Calculated properties

tetragonal CsSc₂OTeSe (#99) by r2SCAN → crystal density 4.73 g/cc, E_hull (compound itself excluded from the hull) 51 meV atom⁻¹, E_coh 4.91 eV atom⁻¹, N(E_F) 0.43 per eV per atom
tetragonal Rb₂CuAsSe₄ (#82) by HSE06 → formation enthalpy -0.69 eV atom⁻¹
Ba5Bi2Te2 (Cmcm) by r2SCAN+rVV10 → bulk modulus 26 GPa
monoclinic Al₅As₃S₃ (#4) by r2SCAN+rVV10 → magnetization M 0.00 μB per atom
hexagonal LaNi₂Ir₃ (#191), (213̄2) face, NM calculation by PBEsol → E_surf 2.35 J/m²
hexagonal YPt₂Al (#194) by r2SCAN → volume 18.6 Å^3/atom
monoclinic Li₆Mg₃Hf₂Zr₄N₁₂ (#12) by r2SCAN → formation enthalpy -1.45 eV atom⁻¹
BaMg3Ga2Ge2O10Cl2 (C2) by a search for surface states (r2SCAN) → calculated band gap at the surface 4.31 eV
monoclinic Sr₁₃Bi₆O₄ (#8) by G0W0@r2SCAN (with r2SCAN's spin-orbit coupling added) → smallest direct bandgap in single-shot GW (G₀W₀) with spin–orbit effects 1.29 eV, calculated difference between the direct and fundamental band gaps (G0W0+SOC) 0.06 eV
calciborite (CaB2O4) (Pccn) by HSE06 → calculated VBM–CBM gap 7.91 eV
tetragonal Cs₃YRu₄Si₂P₂ (#129) by r2SCAN+rVV10 → formation enthalpy -0.74 eV atom⁻¹
rhombohedral CaPtSc₆I₁₂ (#148) by HSE06 → calculated VBM–CBM gap 1.43 eV
tetragonal MgCo₂Ge₂ (#139) by r2SCAN → shear modulus 41 GPa, Young's modulus (Y) 112 GPa
Ag2CdGeTeSe3 (Cm) by HSE06 → p-type Fermi surface complexity factor calculated with the HSE06 hybrid functional 1.3, smallest principal hole effective mass (HSE06) 0.19 m0, maximum effective mass of holes over all directions with the HSE06 hybrid functional 2.76 m0, smallest HSE06 direct gap between the top two valence bands near the band edge 0.16 eV, assured hole complexity factor calculated with the HSE06 hybrid functional 1.3, assured valence-band density of states effective mass at the HSE06 level 0.52 m0
hexagonal Li₂Ni₄O₅ (#186) by r2SCAN+U+rVV10 → magnetization M 0.00 μB per atom
hexagonal Be₃Ga₂Si₆O₁₈ (#192) by r2SCAN → formation enthalpy -2.85 eV atom⁻¹